Relaxed structures from a DFT study of interstitial Si near the interface of SiO2 on Si3N4

They can include metastable forms and reference structures, such as a clean host or a free molecule. Learned potentials proposed many of the starting structures, and made any amorphous part.

A periodic cell (H11N81O75Si98, charge -2, net moment 2 μB), relaxed in r2SCAN:
265
Lattice="11.3 0 0 0 11.3 0 0.0291 0.0511 25.4063" pbc="T T T"
O 6.339 10.133 0.141
Si 6.922 8.617 0.24
N 1.838 6.444 0.337
Si 3.249 9.726 0.321
O 10.555 10.571 0.309
O 9.075 5.824 0.445
N 10.753 7.848 0.425
Si 9.675 2.238 0.683
O 5.029 5.92 0.812
N 4.229 8.355 0.807
O 11.126 2.938 0.938
N 1.714 9.25 0.888
Si 1.193 2.003 1.084
Si 6.164 4.802 1.098
N 3.816 11.142 1.099
N 8.347 3.085 1.286
Si 3.525 3.809 1.343
Si 5.548 10.903 1.286
Si 10.068 6.613 1.438
N 6.309 1.03 1.618
O 2.597 2.526 1.703
N 5.137 3.504 1.738
N 9.3 0.849 1.815
N 6.681 7.962 1.83
Si 10.659 11.109 1.875
N 11.267 5.506 2.019
Si 1.585 6.125 1.967
Si 7.819 1.586 2.072
N 0.704 0.871 2.232
N 2.768 4.953 2.339
N 7.148 5.279 2.446
Si 5.076 8.405 2.369
Si 1.344 9.187 2.581
Si 5.566 2.146 2.733
Si 8.082 3.889 2.795
N 11.016 9.756 2.85
N 5.248 10.044 2.802
N 9.198 7.11 2.916
Si 3.799 11.012 2.894
Si 7.441 6.925 2.965
H 10.305 9.039 2.95
N 1.523 7.538 3.071
N 7.126 2.539 3.407
Si 11.024 4.622 3.469
H 3.674 6.872 3.472
N 2.418 10.185 3.507
N 4.353 1.259 3.635
N 0.915 3.426 3.746
N 9.53 3.859 3.729
N 4.45 7.48 3.683
Si 0.735 1.695 3.844
Si 2.422 4.241 3.854
H 9.752 1.882 4.111
N 10.49 1.288 4.454
Si 9.699 6.722 4.559
N 6.867 7.386 4.585
N 2.458 5.674 4.722
N 11.204 6.002 4.651
Si 1.385 6.925 4.724
N 1.999 1.148 4.893
N 3.479 3.531 4.988
Si 3.563 1.867 5.105
N 8.478 5.558 5.132
Si 1.925 10.721 5.097
H 7.45 2.451 5.2
Si 5.281 7.219 5.165
Si 9.064 4.015 5.451
N 0.359 10.422 5.659
Si 10.312 0.321 5.796
N 8.109 2.699 5.946
Si 7.824 6.854 5.937
N 9.304 7.784 5.857
Si 3.345 4.998 5.962
N 4.904 5.678 6.019
N 1.886 7.717 6.195
N 3.118 10.148 6.208
H 10.927 4.948 6.346
H 5.606 10.707 6.261
N 8.952 10.682 6.269
N 5.101 8.291 6.55
N 10.239 4.256 6.616
N 4.231 1.54 6.658
Si 3.389 8.537 6.794
Si 9.334 9.093 6.904
Si 4.363 11.127 6.904
N 10.771 0.855 7.324
N 2.297 5.182 7.349
Si 5.832 5.278 7.436
N 7.035 6.568 7.406
Si 0.398 10.652 7.373
Si 7.512 2.482 7.541
N 6.114 3.557 7.611
Si 1.845 6.806 7.728
N 7.731 9.166 7.749
Si 8.031 10.904 7.76
N 6.84 0.863 7.874
Si 6.357 8.152 7.87
N 10.797 9.296 7.93
N 1.67 0.209 8.131
Si 4.72 2.57 8.06
N 0.639 3.142 8.235
Si 10.301 3.762 8.216
N 3.193 7.689 8.306
Si 0.562 1.482 8.461
N 8.963 2.704 8.491
Si 1.99 4.063 8.61
N 4.295 10.809 8.606
N 4.937 5.553 8.846
N 3.327 3.129 8.852
N 0.59 6.975 8.905
Si 5.693 0.375 9.19
N 8.91 11.173 9.206
Si 0.279 8.636 9.294
Si 4.312 7.02 9.443
Si 2.669 10.967 9.405
N 10.23 4.866 9.521
N 5.625 8.155 9.465
Si 9.427 1.482 9.631
N 5.176 1.887 9.645
H 5.261 4.966 9.606
N 1.727 9.555 9.848
N 11.103 1.334 10.009
H 9.391 4.807 10.078
N 1.705 4.855 10.117
Si 0.238 5.758 10.151
N 6.463 10.652 10.27
Si 3.636 2.28 10.379
N 2.619 0.932 10.57
Si 8.034 11.199 10.674
Si 5.822 9.169 10.844
H 8.776 7.124 10.921
N 10.889 8.751 10.855
N 8.36 1.606 10.953
N 3.848 6.513 11.023
Si 2.904 5.034 11.319
Si 0.665 1.141 11.515
Si 1.142 9.331 11.453
N 3.666 3.501 11.667
Si 9.937 7.596 11.692
N 11.115 6.288 11.758
O 6.983 8.768 11.932
N 4.412 9.205 11.9
N 0.894 10.804 12.236
Si 3.705 7.668 12.304
N 8.609 10.81 12.254
N 1.984 8.056 12.35
Si 8.918 1.242 12.52
N 10.543 1.689 12.665
O 2.167 5.45 12.718
Si 1.091 6.658 12.858
O 5.554 4.747 12.972
Si 7.337 9.991 12.993
N 5.98 11.105 13.015
Si 4.425 3.58 13.258
N 9.543 8.18 13.25
Si 4.518 10.276 13.326
H 10.095 9.01 13.454
O 3.198 11.19 13.552
O 7.839 1.728 13.657
O 5.212 2.254 13.687
N 4.564 7.068 13.761
Si 1.606 10.893 13.767
O 7.377 6.76 13.894
Si 6.349 1.17 13.985
Si 5.923 5.982 13.953
Si 11.241 2.008 14.146
O 0.971 3.257 14.217
O 0.711 6.923 14.421
Si 8.346 7.97 14.461
O 1.381 9.507 14.532
O 0.825 0.712 14.611
O 3.442 3.901 14.557
N 7.501 9.462 14.611
N 4.784 9.561 14.901
O 10.09 2.262 15.242
Si 4.388 7.95 15.251
Si 1.354 8.12 15.33
Si 2.091 3.46 15.375
O 6.113 5.186 15.372
O 6.289 0.524 15.479
O 2.866 7.717 15.749
Si 6.249 10.176 15.65
O 9.075 7.804 15.888
O 2.368 2.068 16.179
O 5.446 7.372 16.359
O 1.38 4.455 16.492
O 0.526 8.459 16.666
Si 10.051 2.096 16.838
Si 6.249 6.008 16.761
O 10.483 5.935 16.907
O 1.792 10.82 17.099
O 8.66 1.394 17.188
Si 9.238 6.906 17.212
O 6.305 9.869 17.213
Si 1.608 1.121 17.277
O 11.312 1.241 17.329
O 7.763 6.214 17.32
O 10.282 3.529 17.537
Si 0.075 4.717 17.46
Si 1.091 9.518 17.807
O 5.516 5.149 17.882
O 4.559 2.865 18.395
O 4.348 9.086 18.442
Si 7.767 1.504 18.537
O 7.177 3.033 18.501
O 9.597 7.65 18.615
O 11.011 9.873 18.631
Si 5.511 10.382 18.62
O 4.265 0.179 18.677
O 6.651 0.425 18.742
O 2.203 1.652 18.69
Si 2.9 8.454 18.725
Si 5.804 3.827 18.757
O 0.553 5.018 18.974
Si 3.777 1.628 19.088
Si 9.958 8.975 19.482
O 8.886 1.36 19.717
O 8.545 9.657 19.831
O 5.969 9.792 20.121
O 5.897 4.39 20.274
Si 0.82 4.92 20.559
O 4.022 6.265 20.558
O 3.918 1.967 20.669
Si 2.757 7.278 20.668
O 1.974 3.805 20.796
Si 7.345 9.837 20.92
O 1.419 6.369 21.023
O 10.666 8.789 20.953
Si 8.949 0.932 21.26
Si 5.069 5.309 21.302
O 10.742 4.49 21.367
O 10.289 0.07 21.607
Si 3.213 3.095 21.562
O 7.692 11.263 21.671
O 3.067 8.311 21.917
O 8.995 2.376 22.02
O 7.334 8.62 22.029
Si 10.903 9.951 22.08
O 4.218 4.224 22.167
O 6.062 6.228 22.163
O 1.2 10.199 22.302
Si 10.075 3.489 22.488
O 2.637 2.295 22.819
Si 6.946 7.334 22.931
Si 2.253 9.176 22.984
O 11.289 2.604 23.068
O 8.284 6.543 23.416
O 10.21 9.441 23.461
Si 1.432 2.853 23.697
O 9.355 4.264 23.729
O 1.511 4.538 23.756
O 1.304 8.147 23.813
O 3.731 6.49 24.009
O 3.241 9.859 24.089
N 6.168 7.755 24.408
Si 8.414 5.335 24.492
Si 2.586 5.454 24.581
H 9.576 1.789 24.726
O 1.548 1.82 24.945
O 6.968 4.777 25.039
Si 4.749 7.148 25.13
Si 10.015 9.254 25.051
O 3.41 4.2 25.2
O 8.49 8.897 25.335
Si 1.114 7.97 25.394

A periodic cell (H11N81O75Si98, charge +2), relaxed in r2SCAN:
265
Lattice="11.3 0 0 0 11.3 0 0.0291 0.0511 25.4063" pbc="T T T"
O 6.303 10.241 0.09
N 1.869 6.465 0.237
Si 7.06 8.834 0.194
Si 5.288 7.291 0.306
O 8.581 9.131 0.262
Si 3.24 9.764 0.328
O 9.065 5.888 0.354
N 10.774 7.895 0.431
O 10.715 10.685 0.353
Si 9.637 2.204 0.656
O 5.05 5.786 0.655
O 11.099 2.88 0.877
N 4.215 8.422 0.906
N 1.728 9.264 0.891
Si 1.166 1.949 1.032
Si 6.216 4.666 0.996
N 3.805 11.174 1.116
Si 3.508 3.848 1.199
N 8.333 3.084 1.285
Si 5.529 10.985 1.276
Si 10.06 6.637 1.385
O 2.572 2.565 1.516
N 6.309 1.079 1.62
N 5.108 3.474 1.634
N 6.522 7.884 1.671
N 9.283 0.841 1.835
Si 1.604 6.136 1.891
Si 10.686 11.161 1.943
N 11.268 5.533 1.96
Si 7.815 1.598 2.11
N 0.732 0.906 2.282
N 2.791 4.97 2.268
N 7.129 5.262 2.356
Si 5.035 8.548 2.482
Si 1.355 9.205 2.582
Si 5.544 2.19 2.719
Si 8.084 3.902 2.786
N 9.141 7.138 2.836
N 5.303 10.157 2.829
Si 7.4 6.876 2.903
N 11.032 9.773 2.874
Si 3.791 11.081 2.912
N 1.548 7.546 3.027
H 10.31 9.065 2.957
N 7.098 2.586 3.414
Si 11.028 4.652 3.424
H 3.495 7.163 3.493
N 2.438 10.201 3.524
N 4.325 1.321 3.636
N 0.933 3.47 3.704
N 9.533 3.888 3.714
N 4.394 7.567 3.708
Si 2.449 4.277 3.798
Si 0.744 1.751 3.853
H 9.762 1.958 4.105
N 10.488 1.35 4.451
Si 9.668 6.772 4.489
N 6.809 7.404 4.492
N 11.17 6.049 4.593
N 2.44 5.695 4.691
Si 1.363 6.94 4.686
N 1.991 1.186 4.916
N 3.478 3.567 4.969
N 8.441 5.605 5.047
Si 3.549 1.911 5.126
Si 1.908 10.762 5.103
H 7.421 2.515 5.2
Si 5.244 7.23 5.154
Si 9.043 4.076 5.433
N 0.337 10.47 5.661
Si 10.287 0.368 5.774
N 9.256 7.846 5.78
N 8.074 2.772 5.949
Si 3.318 5.024 5.941
Si 7.79 6.899 5.861
N 4.883 5.697 5.994
N 1.866 7.739 6.16
N 3.078 10.199 6.25
N 8.916 10.744 6.252
H 10.864 5.065 6.356
N 5.079 8.316 6.523
H 5.54 10.723 6.464
N 10.176 4.374 6.631
N 4.176 1.595 6.715
Si 3.363 8.572 6.759
Si 9.296 9.14 6.853
Si 4.269 11.191 7.007
N 10.737 0.904 7.308
N 7.02 6.606 7.34
N 2.295 5.217 7.357
Si 5.818 5.311 7.403
Si 0.367 10.698 7.372
Si 7.478 2.537 7.541
N 6.077 3.591 7.646
Si 1.825 6.845 7.705
N 7.71 9.21 7.722
Si 7.992 10.948 7.744
Si 6.346 8.186 7.821
N 6.806 0.923 7.925
N 10.759 9.33 7.907
Si 4.688 2.615 8.119
N 1.635 0.277 8.155
N 0.598 3.217 8.235
Si 10.257 3.846 8.217
N 3.156 7.758 8.283
Si 0.528 1.558 8.402
N 8.934 2.765 8.493
Si 1.966 4.114 8.628
N 4.208 10.915 8.734
N 4.924 5.603 8.808
N 3.294 3.174 8.933
N 0.584 6.997 8.914
N 8.897 11.213 9.185
Si 5.672 0.437 9.252
Si 0.21 8.65 9.268
Si 4.293 7.071 9.372
N 5.615 8.199 9.422
N 10.199 4.918 9.549
Si 2.581 11.041 9.463
Si 9.393 1.525 9.59
H 5.276 5.045 9.578
N 5.121 1.927 9.746
N 1.645 9.618 9.86
N 11.077 1.365 9.968
H 9.383 4.818 10.134
N 1.686 4.862 10.169
Si 0.225 5.782 10.168
N 6.481 10.69 10.287
Si 3.599 2.381 10.474
N 2.407 1.089 10.706
Si 8.062 11.214 10.668
N 10.819 8.742 10.846
Si 5.833 9.199 10.798
N 3.804 6.574 10.947
N 8.409 1.619 10.978
H 8.72 7.084 11
Si 2.911 5.094 11.344
Si 0.613 0.969 11.38
Si 1.064 9.307 11.434
Si 9.902 7.575 11.719
N 3.749 3.608 11.787
N 11.103 6.296 11.788
N 4.382 9.306 11.802
O 6.946 8.766 11.947
Si 3.63 7.783 12.139
N 8.662 10.796 12.25
N 1.932 8.091 12.337
N 0.874 10.766 12.257
Si 9.018 1.227 12.506
N 10.713 1.674 12.605
O 2.195 5.503 12.756
Si 1.077 6.667 12.872
Si 7.382 9.973 12.992
N 6.036 11.113 13.041
N 9.542 8.177 13.294
Si 4.547 10.312 13.255
Si 4.45 3.615 13.437
N 4.497 7.199 13.54
H 10.065 9.036 13.452
O 3.206 11.178 13.527
O 5.625 4.778 13.577
O 7.956 1.691 13.682
O 5.283 2.267 13.715
Si 1.632 10.828 13.776
Si 6.433 1.185 13.994
Si 5.86 6.288 14.016
O 7.421 6.708 14.037
Si 0.044 1.974 14.137
O 1.093 3.196 14.175
O 0.715 6.914 14.446
Si 8.399 7.965 14.549
O 0.88 0.659 14.613
N 7.515 9.443 14.636
O 1.43 9.47 14.597
O 3.465 3.879 14.727
N 4.793 9.558 14.857
Si 4.321 7.966 15.047
O 10.203 2.244 15.23
Si 1.375 8.069 15.368
O 6.335 0.524 15.499
Si 2.074 3.425 15.459
Si 6.241 10.187 15.606
O 5.514 6.856 15.692
O 2.924 7.651 15.753
O 9.099 7.772 15.985
O 2.309 2.012 16.245
O 1.287 4.451 16.484
Si 10.175 1.972 16.817
O 0.674 8.312 16.784
O 10.199 5.726 17.021
O 8.711 1.42 17.137
O 6.129 9.807 17.186
O 1.958 10.641 17.211
Si 1.636 0.941 17.297
O 0.028 0.951 17.264
O 5.697 4.812 17.287
Si 5.98 6.399 17.31
Si 9.168 6.92 17.36
Si 11.317 4.66 17.521
O 10.457 3.309 17.649
O 7.554 6.606 17.596
Si 1.329 9.312 17.921
O 4.904 7.278 18.123
Si 3.223 6.961 18.349
O 4.651 2.714 18.445
Si 7.949 1.643 18.532
O 7.278 3.112 18.593
Si 5.829 3.811 18.569
O 2.559 8.484 18.609
Si 5.817 10.615 18.581
O 6.808 0.557 18.658
O 2.248 1.482 18.695
O 9.754 7.606 18.705
O 4.364 11.317 18.692
O 0.057 9.676 18.864
O 0.504 5.033 19.01
Si 3.807 1.485 19.114
Si 10.13 8.902 19.611
O 9.001 1.388 19.716
O 8.686 9.623 19.8
O 5.778 4.816 19.852
O 6.094 9.678 19.877
Si 0.74 4.804 20.586
O 3.846 1.783 20.696
O 3.801 6.332 20.73
O 1.987 3.774 20.791
Si 7.415 9.747 20.82
O 10.676 8.761 21.143
Si 5.033 5.35 21.178
O 1.202 6.251 21.203
Si 8.888 0.911 21.254
O 10.667 4.295 21.315
Si 3.216 3.005 21.539
O 7.605 11.22 21.517
O 10.2 0.053 21.618
Si 2.616 6.805 21.749
O 2.803 8.413 21.845
O 4.399 4.058 21.907
O 7.309 8.564 21.942
O 8.835 2.321 22.059
O 5.955 6.251 22.15
Si 10.858 10.007 22.189
O 1.131 10.398 22.412
Si 10.026 3.345 22.483
O 2.64 2.354 22.876
O 11.22 2.354 22.938
Si 6.945 7.295 22.892
Si 2.179 9.335 23.015
O 2.923 6.144 23.204
O 8.266 6.448 23.293
O 10.112 9.542 23.556
Si 1.298 2.639 23.699
O 9.423 4.199 23.731
O 1.219 8.294 23.812
O 1.162 4.265 24.012
O 3.264 9.889 24.093
Si 8.455 5.287 24.424
N 6.344 7.833 24.446
Si 2.308 5.332 24.457
H 9.476 1.737 24.713
O 1.428 1.567 24.908
O 7.016 4.702 24.947
O 3.408 4.306 25.055
Si 10.116 9.382 25.154
Si 1.129 7.999 25.381

A periodic cell (H11N81O75Si98, charge +1, net moment 1 μB), relaxed in r2SCAN:
265
Lattice="11.3 0 0 0 11.3 0 0.0291 0.0511 25.4063" pbc="T T T"
O 6.305 10.115 0.126
Si 6.891 8.604 0.236
N 1.809 6.407 0.31
Si 3.236 9.704 0.311
O 10.534 10.55 0.28
N 10.733 7.825 0.402
O 9.069 5.802 0.451
Si 9.656 2.225 0.673
O 5.007 5.884 0.776
N 4.203 8.325 0.791
O 11.12 2.911 0.898
N 1.696 9.227 0.862
Si 1.184 1.978 1.081
Si 6.155 4.78 1.083
N 3.792 11.121 1.09
N 8.33 3.074 1.28
Si 3.515 3.787 1.345
Si 5.527 10.888 1.28
Si 10.054 6.601 1.444
N 6.291 1.01 1.617
O 2.581 2.508 1.708
N 5.127 3.484 1.729
N 9.283 0.833 1.792
N 6.654 7.94 1.817
Si 10.638 11.091 1.854
N 11.249 5.49 2.018
Si 1.567 6.101 1.955
Si 7.803 1.569 2.064
N 0.686 0.85 2.224
N 2.756 4.939 2.333
N 7.129 5.267 2.434
Si 5.05 8.384 2.36
Si 1.324 9.169 2.565
Si 5.552 2.128 2.733
Si 8.062 3.875 2.788
N 10.996 9.738 2.828
N 5.222 10.022 2.792
N 9.176 7.107 2.911
H 10.283 9.022 2.93
Si 3.777 10.995 2.892
Si 7.418 6.911 2.958
N 1.505 7.522 3.053
N 7.113 2.521 3.403
Si 11.001 4.614 3.472
H 3.653 6.841 3.458
N 2.396 10.163 3.508
N 4.334 1.241 3.642
N 0.891 3.414 3.742
N 9.504 3.852 3.733
N 4.418 7.461 3.673
Si 0.71 1.683 3.831
Si 2.399 4.226 3.848
H 9.73 1.893 4.084
N 10.455 1.282 4.426
Si 9.673 6.725 4.556
N 6.836 7.382 4.579
N 2.427 5.659 4.72
N 11.176 6.001 4.652
Si 1.361 6.916 4.711
N 1.969 1.135 4.893
N 3.452 3.518 4.993
Si 3.535 1.854 5.104
N 8.449 5.562 5.122
Si 1.893 10.71 5.088
H 7.411 2.454 5.19
Si 5.251 7.209 5.154
Si 9.025 4.018 5.445
N 0.32 10.418 5.653
Si 10.265 0.317 5.761
N 8.053 2.713 5.95
Si 7.791 6.851 5.93
N 9.271 7.787 5.86
Si 3.317 4.989 5.956
N 4.872 5.673 6.024
N 1.864 7.71 6.19
N 3.071 10.153 6.239
H 10.884 4.962 6.33
N 8.903 10.694 6.265
H 5.551 10.677 6.432
N 5.068 8.282 6.548
N 10.196 4.275 6.617
N 4.176 1.541 6.689
Si 3.359 8.533 6.786
Si 9.288 9.101 6.894
Si 4.279 11.14 6.975
N 10.727 0.875 7.286
N 2.277 5.19 7.36
Si 5.79 5.289 7.443
N 7.005 6.568 7.408
Si 0.355 10.666 7.358
Si 7.456 2.505 7.539
N 6.057 3.562 7.649
Si 1.823 6.815 7.725
Si 7.972 10.915 7.744
N 7.693 9.178 7.754
N 6.787 0.888 7.919
Si 6.328 8.152 7.855
N 10.755 9.319 7.94
N 1.624 0.24 8.133
Si 4.67 2.57 8.082
Si 10.248 3.809 8.217
N 0.585 3.182 8.26
N 3.158 7.711 8.321
Si 0.517 1.521 8.383
N 8.914 2.742 8.488
Si 1.952 4.087 8.617
N 4.207 10.868 8.707
N 3.266 3.122 8.874
N 4.899 5.568 8.863
N 0.573 6.987 8.925
Si 5.654 0.4 9.241
N 8.87 11.196 9.186
Si 0.232 8.642 9.287
Si 4.287 7.045 9.444
Si 2.583 11.007 9.428
N 10.203 4.882 9.55
N 5.606 8.177 9.469
Si 9.38 1.503 9.578
H 5.276 5.014 9.624
N 5.092 1.89 9.715
N 11.062 1.318 9.947
N 1.681 9.589 9.864
N 1.689 4.862 10.148
H 9.336 4.894 10.066
Si 0.22 5.768 10.165
N 6.455 10.68 10.308
Si 3.563 2.338 10.41
N 2.394 1.05 10.659
Si 8.042 11.214 10.671
Si 5.844 9.173 10.845
N 10.871 8.743 10.873
N 8.403 1.623 10.968
N 3.848 6.539 11.047
H 8.755 7.107 10.968
Si 0.625 0.945 11.342
Si 2.902 5.067 11.334
Si 1.131 9.283 11.454
N 3.666 3.531 11.705
Si 9.925 7.586 11.715
N 11.111 6.289 11.79
O 7.014 8.789 11.943
N 4.444 9.218 11.931
N 0.907 10.768 12.247
N 8.686 10.814 12.242
Si 3.715 7.691 12.323
N 1.987 8.06 12.369
Si 9.043 1.238 12.484
N 10.744 1.693 12.576
O 2.179 5.463 12.75
Si 1.095 6.657 12.867
O 5.606 4.811 12.971
Si 7.406 10.004 12.993
N 6.055 11.128 13.049
Si 4.512 3.616 13.245
N 9.561 8.193 13.278
Si 4.58 10.306 13.319
H 10.094 9.043 13.444
O 3.259 11.237 13.504
O 8.002 1.703 13.675
O 5.358 2.316 13.661
Si 1.684 10.902 13.743
N 4.551 7.1 13.82
O 7.379 6.801 13.944
Si 6.471 1.209 13.977
Si 5.93 6.027 13.98
Si 0.073 2.039 14.098
O 1.123 3.264 14.16
O 0.763 6.937 14.448
Si 8.372 7.992 14.49
O 1.504 9.536 14.543
O 0.92 0.732 14.589
O 3.562 3.937 14.571
N 7.543 9.494 14.636
N 4.805 9.605 14.923
O 10.215 2.349 15.174
Si 4.404 7.993 15.293
Si 1.395 8.149 15.314
Si 2.205 3.497 15.351
O 6.087 5.254 15.419
O 6.372 0.577 15.492
Si 6.277 10.232 15.62
O 2.885 7.787 15.881
O 9.097 7.817 15.918
O 2.476 2.093 16.147
O 1.467 4.482 16.478
O 5.416 7.432 16.473
O 0.499 8.512 16.611
Si 10.182 2.171 16.769
Si 6.251 6.052 16.811
O 10.545 5.959 16.925
O 1.82 10.822 17.093
Si 1.704 1.146 17.22
O 8.783 1.513 17.16
Si 9.267 6.904 17.225
O 6.24 9.938 17.229
O 0.111 1.275 17.253
O 7.779 6.236 17.351
Si 0.175 4.762 17.463
O 10.417 3.554 17.557
Si 0.88 9.661 17.694
O 5.513 5.196 17.948
O 4.737 2.778 18.389
Si 7.99 1.749 18.538
O 7.345 3.235 18.476
O 10.842 10.007 18.52
O 4.372 0.098 18.593
O 2.321 1.614 18.637
Si 2.455 7.367 18.616
O 9.669 7.654 18.613
Si 5.853 10.741 18.587
O 6.814 0.702 18.725
O 1.879 8.85 18.729
Si 5.883 3.856 18.774
O 0.674 5.107 18.991
Si 3.879 1.575 19.058
Si 9.936 9.009 19.458
O 9.013 1.455 19.746
O 8.496 9.619 19.793
O 5.981 9.831 19.935
O 5.932 4.313 20.316
O 3.977 1.853 20.644
Si 0.825 4.762 20.594
O 2.038 3.698 20.716
O 4.072 6.16 20.739
Si 2.74 7.007 20.946
O 10.71 8.846 20.882
Si 7.305 9.793 20.887
Si 8.925 0.93 21.278
O 10.722 4.315 21.288
O 1.396 6.163 21.265
Si 5.139 5.151 21.429
O 10.24 0.053 21.618
Si 3.228 2.952 21.555
O 7.633 11.251 21.567
O 2.953 8.35 21.794
O 7.2 8.563 21.945
O 8.914 2.334 22.09
Si 10.887 9.953 22.092
O 4.248 4.046 22.204
O 6.127 6.09 22.244
O 1.176 10.229 22.317
Si 10.04 3.424 22.516
O 2.562 2.159 22.756
Si 6.938 7.298 22.957
Si 2.215 9.191 22.986
O 11.256 2.545 23.084
O 8.313 6.586 23.435
O 10.18 9.392 23.433
Si 1.417 2.778 23.692
O 9.357 4.294 23.693
O 1.532 4.463 23.701
O 1.297 8.122 23.782
O 3.699 6.451 23.968
O 3.249 9.822 24.059
N 6.132 7.745 24.39
Si 8.415 5.343 24.495
Si 2.561 5.404 24.573
H 9.533 1.791 24.712
O 1.566 1.772 24.945
O 6.966 4.778 25.016
Si 9.987 9.229 25.042
Si 4.716 7.12 25.115
O 3.388 4.162 25.195
O 8.457 8.88 25.303
Si 1.094 7.943 25.376
